Simulation summary

Task: estimate the r2SCAN molecular dynamics result for the recoil ejection of HfCl from the surface of surface of amorphous HfO2, initially bare, where 0.8 O per nm² are each replaced by 2 Cl (kick along the outward normal to the group HfCl as a whole with ligands that it shared with its neighbours, which has 5 Hf-O and 1 Cl-Hf bonds to the surface and whose Hf lies 1.50 Å below the highest atom, 1.19 nm² cell at 0 K) (remark: not checked against measurements; a learned potential made the glass).
Answer: residual outward E_trans of escaped HfClO2 (est., E_recoil = 20.46 eV) 0.23 eV, residual outward E_trans of escaped HfClO2 (est., E_recoil = 21 eV) 0.63 eV and residual outward E_trans of escaped HfClO2 (est., E_recoil = 29.05 eV) 10.20 eV

Task: estimate the HISS result for an O–Al defect pair (O_i–Al_Zn) in InGaZnO4 in P2/m (with its cations ordered, net spin 1 μB at charge 0 and 0 μB at charge -1) (remark: one charge is never the lowest (negative U); such barriers missed their lab check, and real ones can be far lower).
Answer: classical electron trapping barrier from configuration-coordinate potential energy curves, defect charge 0 before capture 0.01 eV, non-radiative electron-capture barrier by Marcus theory, starting from charge state 0 0.00 eV, hole capture barrier Eb (classical, CCD, initial charge state q = -1) 0.21 eV and Marcus activation energy for hole capture by the defect in charge state -1 0.03 eV

Task: estimate the r2SCAN result for S diffusion along the coincidence interface of Rh(111) with bcc Ta(110) (matched at 6:5 surface cells, rotated by 19.5°, Ta strained by -0.4% and -2.4%) (remark: this method missed its lab check; an idealized interface; may depend on the cell's width; metastable, as the host can rebuild around the defect).
Answer: excess energy of the S_Rh–V_Rh defect complex over the most favorable S state there 0.75 eV

Task: estimate the r2SCAN+rVV10 result for a surface W atom (bonded to 10 W, and to Cl and Al of the adsorbate; 0.1 Å above the adsorbate-free surface's top heavy atom; one of 2 alike) beside intact adsorbed AlCl3 on adsorbate-free W(110) (coverage 0.88 per nm²) (remark: at best metastable, as a reacted form is lower).
Answer: minimum W–W bond length 2.73 Å, d_max(W–W) 3.24 Å, distance from surface W to the bonded Cl atom of the adsorbate 2.57 Å and distance from surface W to the bonded Al atom of the adsorbate 2.94 Å

Task: estimate the r2SCAN result for a P–N defect pair (P_C–N_C) in 4H-SiC (in its lowest form at each charge) (remark: the pair may not be bound; not checked against measurements).
Answer: lowest principal value of the force dipole tensor at defect charge q = +2, Fermi level at the top of the valence band (positive when it dilates the crystal) 6.9 eV, intermediate principal double-force moment of the defect (elastic dipole, positive = expansive), charge +2, Fermi level at the top of the valence band 16.3 eV and P_max(q = +2, EF = E_VBM), largest eigenvalue of the elastic dipole tensor (positive = expansion) 16.4 eV

Task: estimate the detailed balance with unit sticking on optB88-vdW//rev-vdW-DF2 result for Al(CH3CH(CH2)CH3)Cl2 adsorbed on Al/Cu-terminated η2-CuAl(001) (axes b < c < a) (remark: the same calculation in rev-vdW-DF2 missed its lab check on binding energies).
Answer: base-10 logarithm of the desorption rate constant in s⁻¹ at 200 °C -6.1, base-10 logarithm of the desorption rate constant in s⁻¹ at 300 °C -1.9 and base-10 logarithm of the desorption rate constant in s⁻¹ at 400 °C 1.0

Task: estimate the TASK result for an O vacancy with added N near the interface of SiO2 on Si(001) (model 3) (0.3 Å into the Si from interface 1) (remark: one site in one model; a metastable level in HSE06; includes a wider rearrangement of the stack; its depth differs with its charge; the same calculation in HSE06 missed its lab check).
Answer: energy of the +1/0 charge transition level above the valence-band maximum of silicon 0.27 eV

Task: estimate the RPBE on rescaled r2SCAN geometries result for an excess argon atom in a-TiN (mean over cells, without zero-point energy) (remark: not checked against measurements; the glass itself settled at a site, which makes this unsure; a most stable site has a host atom moved to another place, and a lower one may have been missed; a site's energy may be too low, if the glass itself settled; a learned potential made the glass).
Answer: solution energy at the most stable site per atom, relative to Ar gas 3.02 eV

Q: What does HSE06 on r2SCAN geometries give for Sn-doped BAs (F-43m, 3.12% of B sites substituted, 1.1×10²¹ cm⁻³) (periodic array of neutral dopants, at the undoped r2SCAN lattice, no spin-orbit coupling) (remark: this method missed its lab check)?
A: The electron optical mass (pristine host, rigid-band model, same carrier concentration) is 0.368 m_0 and the unscreened plasma energy of the undoped host in the rigid-band approximation at the same electron concentration is 2.07 eV.

Task: estimate the r2SCAN+rVV10 result for the ligand transfer F* + AlCl(CH3)2 → Cl* + AlF(CH3)2, which hands Cl to the added Zn atom (originally bonded to 5 F) on ZnF2(110) with one added ZnF2 unit (1.65 nm² cell).
Answer: r(Cl-Zn) at the TS, bond formed 2.17 Å, r(Al-F) at the TS, bond formed 1.77 Å, interatomic Al-Cl distance in the activated complex (bond cleaved by the reaction) 2.86 Å, interatomic F-Zn distance in the activated complex (bond cleaved by the reaction) 2.39 Å and lower bound on the barrier's imaginary frequency along the reaction coordinate at the transition state 146 1/cm

Q: What does r2SCAN give for Mg-doped InAlP2 (P-4m2, 1.4×10²¹ cm⁻³, 12.5% of In sites substituted) (ordered alloy, periodic array of neutral dopants, at the undoped r2SCAN lattice, no spin-orbit coupling) (remark: not checked against measurements)?
A: The ΔE_VBM (doped minus undoped, host cores aligned) is 0.057 eV, the fraction of spectral weight preserved at the valence band edge is 97 %, the Mg contribution to the valence band maximum is 0.7 %, the CBM shift upon doping, with host-core alignment is 0.108 eV, the unfolded weight at the conduction band edge Ec is 99 % and the CBM weight on Mg is 1.1 %.

Task: estimate the r2SCAN result for La migration by the vacancy mechanism in Ti2AlC in P63/mmc (on Al's site, paired with a vacancy of Al) (remark: this method missed its lab check; diffusion in real samples may be far faster).
Answer: activation energy of diffusion with equilibrium vacancies, referenced to bulk Al 3.31 eV

Task: estimate the RPBE//rev-vdW-DF2 result for Si3H8 adsorbed on Co/Si-terminated CoSi(100) precovered with 8.5 Cl per nm² (1.17 nm² cell) (remark: the same calculation in rev-vdW-DF2 missed its lab check on clean surfaces; the surface itself rearranges; it may split as it lands; an adsorbate has partly split; an adsorbed state may be short-lived; it binds differently on the clean surface).
Answer: ΔE_ads relative to the clean surface (positive = weaker adsorption) 2.33 eV

Q: What does PBE0-D3(BJ)/SMD//B3LYP-D4 give for the aqueous cleavage of the Si-O bond of Si(NH2)3-OSiH3 (a cluster model of silicon oxynitride) by H2F3⁻ (3 further explicit waters, etchant at 1 mol/L, an alternative to the lowest path found, associative path) (remark: this method missed its lab check)?
A: The activation free energy at 25 °C (largest rise from the reactants or any earlier minimum) is 82.9 kJ/mol.

Task: estimate the HSE06 result for H interstitial in amorphous In-Si-O (In:Si = 14:1) (152-atom sample no. 3) (remark: a learned potential made the glass; not checked against measurements; the RPA puts such levels lower in energy).
Answer: E_CBM − ε(+1/-1) for the lowest-energy site at each q (hydride only at q = -1) -1.11 eV

Q: What does r2SCAN+rVV10 give for the band of the rock of SiH3 bonded to Si (mixed with the motion of the slab's own bonds; 2 modes per cell) at the reacting site after the step SiH4(g) → SiH3* + H* (at the two atoms of one dimer (bare Si and bare Si)) on clean Si0.5Ge0.5(001)-(2×1) surface (2.5 nm² cell) (remark: not checked against measurements; the product may have lower forms)?
A: The absolute IR intensity A per cell (E-field perpendicular to the surface) is 1.2 km/mol.

Task: estimate the HISS result for amorphous gallium zinc oxide (5:1 Ga:Zn) with one O replaced by N (at an O site originally bonded to Ga at 1.84 Å, Ga at 1.88 Å, Ga at 1.90 Å) (remark: a learned potential made the glass; not checked against measurements, and a related check on crystals missed; a single hole may be bound too weakly; one site in one model).
Answer: charge-state transition level (0/1+) under the CBM 2.74 eV, charge-state transition level (1-/0) under the CBM 1.77 eV, charge-state transition level (0/1+) referenced to the VBM 1.69 eV and charge-state transition level (1-/0) referenced to the VBM 2.66 eV

Task: estimate the r2SCAN result for the V_Si–Cl complex in TiSi2 in Cmcm (the lowest of the inequivalent Si sites) (remark: not checked against measurements; includes the vacancy's move to another kind of site).
Answer: base-10 logarithm of the number of vacancies per host atom needed to bind half of the chlorine atoms at 100 °C -60.9, base-10 logarithm of the number of vacancies per host atom needed to bind half of the chlorine atoms at 400 °C -34.3 and base-10 logarithm of the number of vacancies per host atom needed to bind half of the chlorine atoms at 800 °C -21.9

Q: What does LAK on r2SCAN geometries give for an O atom (bonded to 4 In; 2.45 Å from the defect) at an O vacancy (charge +2; the missing O was bonded to 3 In and 1 Zn; nearest metals Zn at 2.1 Å, In at 2.4 Å, In at 2.5 Å, In at 2.6 Å and In at 3.1 Å) in amorphous In-Zn-O with In:Zn = 5:1 (remark: such values missed their lab check; a learned potential made the glass)?
A: The ¹⁷O quadrupole coupling constant (C_Q) is -0.87 MHz.

Q: What does DD-PBE0 on HSE06 geometries give for a vacancy–Hf defect pair (v_In–Hf_In) in cubic In2O3 (charge -1, spin 1/2, on the In site with 6 O at a mean 2.18 Å and the In site with 6 O at a mean 2.19 Å, about C1 symmetry, nucleus: In with 6 O at 2.10 to 2.27 Å, 2.22 Å from the atom with the most spin) (remark: this charge is never the stable one; the sign means little, as η is near 1)?
A: The indium-115 quadrupole coupling constant eQV_zz/h is 192 MHz.

Task: estimate the HSE06 result for Os replacing Al (Os_Al) in w-AlN (charge +3, spin 1, about C3v symmetry, nucleus: N with 1 Os at 1.90 Å and 3 Al at 2.01 Å, 1.9 Å from the atom with the most spin).
Answer: net p-electron spin within the atom's projector augmented-wave sphere 0.107 electrons

Q: What does PBEsol give for Si atom adsorption on the (111) surface of Cu in Fm-3m (unreconstructed, with the A step (close-packed, with a square microfacet), on the vicinal (557) surface with terraces 12.4 Å wide, one Si per 7.6 Å of step, with Si in the terrace's middle, bonded to 4 Cu of the terrace)?
A: The perpendicular distance d⊥ above the bulk-terminated terrace is 1.63 Å and the closest Si-Cu contact is 2.22 Å.

Task: estimate the LAK on r2SCAN+rVV10 geometries result for the 2H polytype of MoTe2 (P63/mmc) with sulfur replacing 6.25% of the tellurium (1.6×10²¹ dopant atoms per cm³) (bulk layered crystal, periodic array of neutral dopants, at the undoped r2SCAN+rVV10 lattice, no spin-orbit coupling) (remark: not checked against measurements; the conduction band edge is ill-defined).
Answer: doping-induced shift of the lowest level of the split conduction band edge -0.041 eV, spectral weight of the lowest level of the split conduction band edge 44 %, dopant-induced shift of the second-lowest CBM sublevel 0.099 eV and spectral weight (split conduction band edge, 2nd-lowest level) 51 %

Q: What does PBEsol + harmonic transition-state theory on rescaled r2SCAN geometries and vibrations give for C_i diffusion in PtAl2 in Fm-3m (at rest C takes a site of Pt and pushes that atom out, under 1 bar each of CH4 and H2, as if the solution stayed dilute and no compound formed) (remark: not checked against measurements; the lowest interstitial has a host atom off its site, which may take a high barrier to reach; in the undisturbed crystal it would dissolve less, bind to vacancies more strongly and perhaps move faster)?
A: The log10 permeability in atoms/(m·s) at 100 °C is -34.0, the log10 permeability in atoms/(m·s) at 400 °C is -6.3 and the log10 permeability in atoms/(m·s) at 800 °C is 6.8.

Q: What does rev-vdW-DF2 with HSE06 band edges give for Ca on Be's site in wurtzite BeO in P63mc (with the pure elements as reservoirs) (remark: not converged with the cell's size; not checked against measurements)?
A: The defect formation enthalpy with the Fermi energy at midgap is 3.37 eV and the lowest-formation-energy charge state at midgap is 0.00 e.

Q: What does HSE06 on r2SCAN+rVV10 geometries give for HfO2 (polar orthorhombic Pca2₁) doped with Gd on 6.25% of the cation sublattice and charge-balanced by vacancies on 1.56% of O sites ((111) film at -3% biaxial strain, one quasi-random Hf30Gd2O63 cell, uniform polarization reversal with the polar and spacer layers swapping roles) (remark: not checked against measurements)?
A: The ΔEsw (switching barrier) is 37.5 meV per formula unit.

Q: What does TASK give for interstitial H defect near the a-SiO2/β-Ga2O3 interface with (010) orientation (0.6 Å into the amorphous SiO2 from interface 2, bonded to 1 O at charge +1, bonded to 1 Ga at charge -1) (remark: one site in one model; the same calculation in HSE06 missed its lab check)?
A: The effective U for charge state 0 is -4.29 eV.

Task: estimate the r2SCAN+rVV10 on rev-vdW-DF2 geometries result for an ordered monolayer of the alcohol C8H18O (R-OH → RO* + ½ H2, R = octyl) on bare Pt(111) substrate (remark: this kind of calculation missed its lab check).
Answer: most stable coverage by energy per molecule (among 3.75, 4.28 and 5) 3.75 molecules/nm²

Task: estimate the optB88-vdW//rev-vdW-DF2 result for SiH3CH3 on PtSi(011) (axes b < a < c), Si termination, precovered with 5.1 F per nm² (1.58 nm² cell) (remark: the same calculation in rev-vdW-DF2 missed its lab check on clean surfaces; it may split as it lands).
Answer: adsorption energy E_ads (negative = bound) -0.47 eV

Task: estimate the rev-vdW-DF2 with HSE06 band edges result for Br replacing N (Br_N) in Si2CN4 in Aea2 (on the 8b site with 1 C neighbours at a mean 1.21 Å, with the pure elements as reservoirs) (remark: not converged with the cell's size; not checked against measurements).
Answer: defect formation enthalpy with the Fermi energy at midgap 2.05 eV and lowest-formation-energy charge state at midgap 0.00 e

Task: estimate the LAK with a full core hole on r2SCAN geometries result for an O atom (of a hydroxyl; neighbours Zn at 1.89 Å (which has 4 O), Zn at 2.04 Å (5 O), In at 2.30 Å (6 O); H at 0.970 Å; 0.97 Å from the defect) at interstitial H (charge +1; as a hydroxyl; nearest metals Zn at 2.3 Å, Zn at 2.4 Å, Ga at 2.5 Å, In at 2.9 Å and In at 2.9 Å) in amorphous oxide with a metal composition of In:Ga:Zn = 2:1:3 (1 eV broadening, energy scale calibrated to ZnO's measured peak) (remark: not checked against measurements; a learned potential made the glass).
Answer: maximum cross-section σ_max of the 1st of 3 O K-edge absorption peaks 1.38 Mb, O K-edge XAS peak cross-section (peak 2 of 3) 0.83 Mb and O K-edge XANES peak cross-section (peak 3 of 3) 0.66 Mb

Q: What does PBEsol give for substitutional Mn on the Ni site at the NiAl(110)/Ru(0001) coincidence interface (one solute atom per 0.93 nm², matched at 8:15 surface cells, rotated by 30°, Ru strained by -0.2% and -2.2%) (remark: the same calculation in r2SCAN missed its lab check; an idealized interface, with no sites tried inside the Ru; the conductor would break within itself first)?
A: The ΔW_sep per solute atom (Rice-Wang), solute on the Ru fracture surface, negative for embrittlement is 1.09 eV.